{"compound": "AuSn₃", "space_group": "Pm3̄m", "method": "rSCAN", "remark": "doubtful", "DOS near EF (about ±0.2 eV) [states/eV per atom]": 0.373}
{"compound": "fluorite-type Al₂Cu", "system": "ε_biax = +1% in the (111) plane, all other strains zero", "method": "WC", "DOS near EF (about ±0.2 eV) [states/eV per atom]": 0.285, "mean magnitude of the group velocity on the Fermi surface [10⁵ m/s]": 11.27}
{"compound": "rutile tantalum dioxide", "space_group": "P4₂/mnm", "system": "ε_biax = +1% in the (001) plane, all other strains zero", "method": "r2SCAN", "DOS near EF (about ±0.2 eV) [states/eV per atom]": 0.351, "total energy per atom referenced to zero strain [meV per atom]": 4.522, "mean in-plane stress (negative in compression) [GPa]": 6.530}
{"compound": "ordered PdGe₀.₂₅Si₀.₇₅", "space_group": "Pm", "system": "ε_biax = +3.6% in the (001) plane, all other strains zero", "method": "WC", "DOS near EF (about ±0.2 eV) [states/eV per atom]": 0.248}
{"compound": "Mo₂Rh₂Cu", "space_group": "I4mm", "method": "r2SCAN", "DOS near EF (about ±0.2 eV) [states/eV per atom]": 0.734}
{"compound": "Fe₂Ni", "space_group": "I4/mmm", "system": "initial structure: I4/mmm", "method": "PBE", "DOS near EF (about ±0.2 eV) [states/eV per atom]": 0.795, "mean magnitude of the group velocity on the Fermi surface [10⁵ m/s]": 3.585, "max. atomic spin moment ms [μB]": 2.643}
{"compound": "MnFe₂Co", "space_group": "Pmmm", "system": "uniaxially strained by -0.75% along [100]", "method": "WC", "DOS near EF (about ±0.2 eV) [states/eV per atom]": 0.938, "mean magnitude of the group velocity on the Fermi surface [10⁵ m/s]": 2.622, "near-EF spin polarization [%]": 56.16, "max. atomic spin moment ms [μB]": 2.511}
{"compound": "Co2PtNiSi4", "space_group": "Pm", "system": "-1.5% biaxial strain in the (001) plane, other dimensions held", "method": "r2SCAN", "DOS near EF (about ±0.2 eV) [states/eV per atom]": 0.219}
{"compound": "ThPt₂", "space_group": "Fd3̄m", "method": "r2SCAN", "DOS near EF (about ±0.2 eV) [states/eV per atom]": 0.767, "G_VRH [GPa]": 71.97, "VRH Young's modulus [GPa]": 191.2, "elastic tensor component C11 [GPa]": 262.6, "elastic tensor component C12 [GPa]": 146.7, "elastic tensor component C44 [GPa]": 83.14}
{"compound": "ordered Ta₀.₇₅Nb₀.₂₅C", "space_group": "Cmmm", "method": "PBE", "DOS near EF (about ±0.2 eV) [states/eV per atom]": 0.340}
{"compound": "Ag₆ZnTl", "space_group": "P4/mmm", "method": "PBE", "remark": "doubtful: the k-mesh, or the interpolation on it, may be too coarse", "DOS near EF (about ±0.2 eV) [states/eV per atom]": 0.292}
{"compound": "magnesium silicon phosphide (MgSiP₂)", "space_group": "R3̄m", "method": "r2SCAN", "DOS near EF (about ±0.2 eV) [states/eV per atom]": 0.326, "mean magnitude of the group velocity on the Fermi surface [10⁵ m/s]": 5.665}